Calculated properties

formula & symmetry & theory & remark & result \\
\hline
NaTaO3 & R-3c & r2SCAN+rVV10 & - & effective hole mass m_h* along the direction of largest mass 3.918 m_0; energy separation to the next band at the valence band maximum 0.11 eV; conduction-band complexity factor 12.5 \\
orthorhombic PtGeSe & Pca21, no. 29 & r2SCAN+rVV10 & - & effective hole mass m_h* along the direction of largest mass 0.59 m_0; energy separation to the next band at the valence band maximum 0.63 eV; smallest vertical gap to the next band up among states near the conduction band edge 0.29 eV; closest approach in energy of the top valence band to the next lower band around the VBM 0.23 eV; abs(E_c↑ − E_c↓) 0.00 eV; absolute VBM offset between spin channels 0.00 eV \\
cubic HgSi2O4 & F-43m, no. 216 & r²SCAN & - & effective hole mass m_h* along the direction of largest mass 2.41 m_0; minimum direct VB1–VB2 splitting near the VBM 2.99 eV; smallest vertical gap to the next band up among states near the conduction band edge 1.90 eV \\
tetragonal CaBePH & P4/nmm, no. 129 & a calculation of effective masses (r2SCAN on HSE06's structure, without spin-orbit coupling) & or more & effective hole mass m_h* along the direction of largest mass 50 m_0 \\
rhombohedral NaYS2 (sodium yttrium sulfide) & R-3m, no. 166 & r²SCAN & - & effective hole mass m_h* along the direction of largest mass 2.11 m_0; energy separation to the next band at the valence band maximum 0.00 eV; complexity factor N_v*K* for holes 2.8 \\
monoclinic HfSn2O4 (hafnium tin oxide) & P21/c, no. 14 & r²SCAN & - & effective hole mass m_h* along the direction of largest mass 2.79 m_0; energy separation to the next band at the valence band maximum 1.23 eV; smallest vertical gap to the next band up among states near the conduction band edge 1.13 eV; closest approach in energy of the top valence band to the next lower band around the VBM 0.45 eV \\
hexagonal KCuSe (potassium copper selenide) & P63/mmc, no. 194 & r²SCAN & - & effective hole mass m_h* along the direction of largest mass 10.32 m_0; hole density-of-states effective mass 1.46 m_0; energy separation to the next band at the valence band maximum 0.00 eV; closest approach in energy of the top valence band to the next lower band around the VBM 0.00 eV \\
rhombohedral lanthanum aluminium oxide & R-3c, no. 167 & r²SCAN & - & effective hole mass m_h* along the direction of largest mass 1.91 m_0; energy separation to the next band at the valence band maximum 0.96 eV; smallest vertical gap to the next band up among states near the conduction band edge 0.00 eV; closest approach in energy of the top valence band to the next lower band around the VBM 0.01 eV; abs(E_c↑ − E_c↓) 0.00 eV; absolute VBM offset between spin channels 0.00 eV \\